D022 TaAl3
functional: GGA-PBEsol
formation energy per atom: -0.32 eV/atom
experiment: formation enthalpy = -95.3 kJ/mol (298 K, Knudsen effusion mass spectrometry)